Simulation summary

Task: estimate the SCAN result for P replacing S (PS) (site 1 of 3) in HfSnS<sub>3</sub>Se in Imm2, #44 (1 in 12) (remark: doubtful: it includes the strain energy of another functional's geometry).
Answer: substitution energy 2.7 eV